Computed values

Sb substituting for S in Rb2Zn3S4 [Ibam] (1 in 16) was studied in HSE06, where its substitution energy E<sub>sub</sub> equals 3.03 eV.